Within PBEsol on HSE06 geometries, the Mn(Ga)-F(N) associate in wurtzite gallium nitride (#186) (charge +1, spin 5/2, about Cs symmetry, nucleus: Ga with 4 N at 1.90 to 1.96 Å, 3.24 Å from the atom with the most spin) (remark: the isotropic part lacks core polarization) is found to have an isotropic ⁶⁹Ga hyperfine coupling a of 12.6 MHz and an axial ⁶⁹Ga hyperfine coupling b (A∥ = a + 2b) of 0.89 MHz.